Computed values

amorphous Al2O3 with 7.2 OH/nm², reaction O-H* + Mo(MeCp)(CO)2(NO) → O-Mo(CO)2(NO)* + MeCpH (Mo(MeCp)(CO)2(NO) = dicarbonyl(methylcyclopentadienyl)(nitrosyl)molybdenum) at a full inhibitor layer of bis(dimethylamino)dimethylsilane (bound by SiMe2(NMe2)2 + H* → SiC4H12N* + C2H7N; 1.8 per nm²), 1.11 nm² cell, gas at 10 Pa by transition-state theory on rev-vdW-DF2//r²SCAN+rVV10 (remark: not checked against measurements; an unconfirmed saddle; one patch of a glass that a learned potential made; the slab has a lower form; with estimated vibrations) => log10 of the net rate per site in s⁻¹ at 150 °C, ignoring competing reactions -23.8, log10 of the net rate per site in s⁻¹ at 250 °C, ignoring competing reactions -19.7, log10 of the net rate per site in s⁻¹ at 350 °C, ignoring competing reactions -16.9
Cu2O(100) with bridging OH at an areal density of 5.6/nm², standing in for copper's native oxide, reaction Hf(NMe2)4 → Hf(NMe2)3* + NMe2* (Hf(NMe2)4 = tetrakis(dimethylamido)hafnium) at a full inhibitor layer of butylphosphonic acid (bound by BuPO3H2 + OH* → PC4H10O3* + H2O; 5.6 per nm²), 1.43 nm² cell, gas at 10 Pa by transition-state theory on r²SCAN+rVV10 (remark: not checked against measurements; a surface atom is drawn up, over an unknown barrier; an inhibitor lifts off the surface, over an unknown barrier; from a constrained structure, not a true saddle; includes a rearrangement of the surface; its electronic state is in doubt; the final products' energy is unknown; with estimated vibrations) => log10 of the net rate per site in s⁻¹ at 150 °C, ignoring competing reactions -77.0, log10 of the net rate per site in s⁻¹ at 250 °C, ignoring competing reactions -63.2, log10 of the net rate per site in s⁻¹ at 350 °C, ignoring competing reactions -53.8
methylated amorphous SiO2 as a model for SiOCH, with 2.8 Si–CH3 nm⁻² and 1.4 OH nm⁻², reaction OH* + EtSH → SEt* + H2O (EtSH = ethanethiol), 1.45 nm² cell, gas at 10 Pa by transition-state theory on ωB97M-V//r²SCAN+rVV10 (remark: r2SCAN+rVV10 missed its lab check on sticking probabilities; one patch of a glass that a learned potential made; the slab may have a lower form; with estimated vibrations) => log10 of the net rate per site in s⁻¹ at 150 °C, ignoring competing reactions -14.6, log10 of the net rate per site in s⁻¹ at 250 °C, ignoring competing reactions -11.9, log10 of the net rate per site in s⁻¹ at 350 °C, ignoring competing reactions -10.0, log10 of the net rate per site in s⁻¹ at 450 °C, ignoring competing reactions -8.7
clean (0001) surface of ruthenium, reaction Ru(tmm)(CO)3 → Ru(tmm)(CO)2* + CO* (Ru(tmm)(CO)3 = tricarbonyl(trimethylenemethane)ruthenium) at a full inhibitor layer of bis(dimethylamino)dimethylsilane (bound by SiMe2(NMe2)2 → SiC6H17N2* + ½ H2; 1.9 per nm²), 1.57 nm² cell, gas at 10 Pa by transition-state theory on r²SCAN+rVV10 (remark: not checked against measurements; from a constrained structure, not a true saddle; the inhibitors move aside, over an unknown barrier; the top may be a constrained point on the way into the layer; with estimated vibrations) => log10 of the net rate per site in s⁻¹ at 150 °C, ignoring competing reactions -11.2, log10 of the net rate per site in s⁻¹ at 250 °C, ignoring competing reactions -9.4, log10 of the net rate per site in s⁻¹ at 350 °C, ignoring competing reactions -8.1